DFT results

Ag2In [P63/mmc] was studied in LAK, where its electronic DOS in a window of about ±0.2 eV centered on the Fermi energy equals 0.235 states/eV per atom. Within SCAN, RuNb2WC4 [Pmm2] is found to have an electronic DOS in a window of about ±0.2 eV centered on the Fermi energy of 0.369 states/eV per atom. rock-salt InN [Fm-3m, No. 225] was studied in WC (remark: doubtful), where its electronic DOS in a window of about ±0.2 eV centered on the Fermi energy equals 0.009 states/eV per atom. Within LDA, the Fe-Co-Ni compound Fe2CoNi [P2/m, No. 10] (-2.4% isotropic strain within the (100) plane) is found to have an electronic DOS in a window of about ±0.2 eV centered on the Fermi energy of 1.143 states/eV per atom, a degree of spin polarisation around EF of -57.39 % and a highest spin magnetic moment among all atomic sites of 2.486 μ_B. Within r2SCAN, the La-Ir compound LaIr5 [P6/mmm, No. 191] is found to have an electronic DOS in a window of about ±0.2 eV centered on the Fermi energy of 1.248 states/eV per atom. Within r2SCAN, gold bismuth sulfide (AuBiS2) [P3m1, No. 156] is found to have an electronic DOS in a window of about ±0.2 eV centered on the Fermi energy of 0.245 states/eV per atom and a Fermi velocity averaged over the Fermi surface of 4.987 10⁵ m/s. Within LDA, tungsten nitride (WN) [P63mc, No. 186] is found to have an electronic DOS in a window of about ±0.2 eV centered on the Fermi energy of 0.640 states/eV per atom, a Fermi velocity averaged over the Fermi surface of 4.112 10⁵ m/s and a ΔE relative to the WC-type structure of 78.72 meV atom⁻¹. barium tantalum tin oxide (Ba2TaSnO6) [P4/mmm, No. 123] was studied in WC (remark: doubtful), where its electronic DOS in a window of about ±0.2 eV centered on the Fermi energy equals 0.098 states/eV per atom. Ni [Im-3m] was studied in PBEsol, where its electronic DOS in a window of about ±0.2 eV centered on the Fermi energy equals 1.685 states/eV per atom, its Fermi velocity averaged over the Fermi surface equals 2.662 10⁵ m/s, its degree of spin polarisation around EF equals -58.15 % and its highest spin magnetic moment among all atomic sites equals 0.522 μ_B. Experimentally, Ni (fcc, Fm-3m) has an ordered moment of 0.6 μB (for Ni, 0 K, neutron diffraction). Within PBE+SOC, CoCu [P-6m2] is found to have an electronic DOS in a window of about ±0.2 eV centered on the Fermi energy of 1.011 states/eV per atom, a Fermi velocity averaged over the Fermi surface of 2.903 10⁵ m/s and a highest spin magnetic moment among all atomic sites of 1.611 μ_B. Within revTPSS, the Al-Cu compound Al2Cu [P4/mmm, No. 123] (at 9 GPa) is found to have an electronic DOS in a window of about ±0.2 eV centered on the Fermi energy of 0.263 states/eV per atom. Within rSCAN, the Pd-Au-Sn compound PdAuSn2 [P-3m1, No. 164] (-0.75% strain applied along the [0001] axis) is found to have an electronic DOS in a window of about ±0.2 eV centered on the Fermi energy of 0.359 states/eV per atom and a Fermi velocity averaged over the Fermi surface of 9.542 10⁵ m/s.